Calculated properties

When Ti2CrCN2 (space group I4mm) is calculated with DFT-r2SCAN (remark: not the ground state), the heat of formation is -1.3 eV/atom.
When FrZnBi (space group P-6m2) is calculated with r2SCAN+SOC (remark: doubtful: it includes the strain energy of another functional's geometry), the heat of formation is -0.3 eV/atom.
We ran DFT-HSE06 on Tl2LiAgI2Cl2 (space group Pmm2) and found that its heat of formation is -1.0 eV/atom.
When Mg3Pd (space group P63/mmc) is calculated with DFT-PBEsol, the heat of formation is -0.4 eV/atom.
When RbFeO6I (space group P312) is calculated with DFT-r2SCAN, the heat of formation is -1.0 eV/atom.
We ran DFT-PBEsol on PbCdSn2Se3S (space group Cm) and found that its heat of formation is -0.5 eV/atom.
When a 2D form of Cu2VS4 (space group P-42m) (1 layer) is calculated with r2SCAN+D3(BJ), the heat of formation is -0.5 eV/atom.
We ran DFT-r2SCAN on MgHgS2 (space group Pmn21) and found that its heat of formation is -0.9 eV/atom.
When UPdIn (space group P-62m) is calculated with DFT-r2SCAN, the heat of formation is -0.5 eV/atom.
When La3Ni3Ge2 (space group Cmcm) is calculated with DFT-HSE06 (remark: doubtful: it includes the strain energy of another functional's geometry), the heat of formation is -0.6 eV/atom.
We ran WC on Ca4Mg (space group P-421c) (remark: doubtful: it includes the strain energy of another functional's geometry) and found that its heat of formation is 0.1 eV/atom.
When RbScO2 (space group I-42d) is calculated with SCAN+rVV10 (remark: doubtful: it includes the strain energy of another functional's geometry), the heat of formation is -3.0 eV/atom.